Formula  Space group  System  Functional  Result
trigonal Al5As3InP3  P3m1  at 1.5 GPa  HSE  volume 22 Å³/atom
tetragonal CrNb4  I4/m  -  MACE-MPA-0 (machine-learned potential)  shear modulus (Hill average) 23.33 GPa; Young's modulus (Hill average) 67.29 GPa; elastic constant C11 261.5 GPa; elastic constant C12 185.0 GPa; elastic constant C13 137.9 GPa; elastic constant C33 292.1 GPa